compound	space group	system	theory	result
rhombohedral In4GaP2Sb3	R3m	+2.4% equibiaxial strain in (0001), other strain components zero	PBEsol	strain-induced change in total energy 12.32 meV/atom; average of the two in-plane principal stresses (tension taken as positive) 2.630 GPa
chalcopyrite magnesium silicon phosphide	I-42d	under uniaxial strain of -0.75% in the [001] direction	WC	strain-induced change in total energy 0.101 meV/atom; longitudinal stress in uniaxial tension (+) or compression (−) -0.204 GPa
rhombohedral Pb4CdSTe4	R-3m	under biaxial strain of +0.8% in the (0001) plane	r2SCAN	strain-induced change in total energy 0.857 meV/atom; average of the two in-plane principal stresses (tension taken as positive) 0.537 GPa
monoclinic CaO2 (calcium peroxide)	C2/c	under biaxial strain of -1.5% in the (001) plane	LDA	strain-induced change in total energy 3.600 meV/atom; average of the two in-plane principal stresses (tension taken as positive) -3.383 GPa
δ-GaSe	P63mc	-1% uniaxial strain along [1-100]	PET-OMat-S+D3(BJ) (machine-learned potential)	strain-induced change in total energy 0.615 meV/atom; longitudinal stress in uniaxial tension (+) or compression (−) -0.822 GPa
monoclinic Sr4CdHgAs4	Cm	under biaxial strain of -1% in the (001) plane	r2SCAN	strain-induced change in total energy 1.631 meV/atom; average of the two in-plane principal stresses (tension taken as positive) -0.911 GPa
cubic tetranickel nitride	-	under biaxial strain of -1.2% in the (001) plane	MS-B86bl	strain-induced change in total energy -1.239 meV/atom; average of the two in-plane principal stresses (tension taken as positive) -5.075 GPa
tetragonal BaMgZrSe4	P4/nbm	under biaxial strain of +0.8% in the (001) plane	PET-OMat-S (machine-learned potential)	strain-induced change in total energy 0.605 meV/atom; average of the two in-plane principal stresses (tension taken as positive) 0.359 GPa